{"formula": "α-cristobalite SiO2(101) with 4.9 single silanols per nm²", "case": "band of the Si-O stretch of O bonded to Mo and Si (mixed with the Mo-O stretch of O bonded to Mo and Si; one mode per cell) at the reacting site after the step O-MoCl4* + H2O → O-MoCl3(OH)* + HCl (earlier: MoCl5 binds at O-H and loses Cl as HCl), 1.6 nm² cell", "xc": "DFT-PBEsol", "remark": "not checked against measurements; the product may have lower forms", "I_IR per cell (E ⊥ surface) [km/mol]": 340}